When InAg2AuO2 (P21/m) is calculated with SevenNet-0 (machine-learned potential), the bulk modulus is 46 GPa. When Zr2HfCN2 (Imm2) is calculated with PET-OMAD-S (machine-learned potential), the bulk modulus is 235 GPa. We ran PET-OMAD-S (machine-learned potential) on Al2CS (R3m) and found that its bulk modulus is 98 GPa. When Ga2B2Sb3P (Fmm2) is calculated with PET-OMat-S (machine-learned potential), the bulk modulus is 73 GPa. We ran rigid-ion Morse (force field) on Sn3TiMg2O10 (Cm) and found that its bulk modulus is 153 GPa. We ran GGA-PBEsol on YLuO3 (C2/m) and found that its bulk modulus is 157 GPa. When Ni3Co2 (Immm) is calculated with MEAM (force field), the bulk modulus is 201 GPa. When Ru2GeSi (P21) is calculated with GGA-PBEsol, the bulk modulus is 212 GPa. When AlCu2Ni (P3m1) is calculated with GGA-PBE, the bulk modulus is 135 GPa. We ran PET-OMat-S (machine-learned potential) on Ca3Si5Ge (R3) and found that its bulk modulus is 58 GPa. We ran EAM (force field) on W2Mo5 (C2/m) and found that its bulk modulus is 297 GPa. When Ge9Sn2Si (Cm) is calculated with GFN1-xTB (tight binding), the bulk modulus is 69 GPa.